DFT results

Compound & Case & Method & Distance between Na and its 2 nearest O neighbours [angstrom] & Na–O bond-stretching force constant (2 nearest O neighbours) [eV/Å²] & Na–O distance (3rd to 4th nearest O atoms) [angstrom] & Na–O bond-stretching force constant k (3rd–4th closest O atoms) [eV/Å²] & 5th to 6th shortest Na–O interatomic distance [angstrom] & Na–O stretching force constant for the 5th to 6th nearest O atoms [eV/Å²] \\
\hline
bixbyite indium(III) oxide & Na$_{In}$ defect, In position of site symmetry C2, defect charge -2 & HSE06 hybrid DFT & 2.25 & 2.1 & 2.38 & 0.8 & 2.40 & 0.6 \\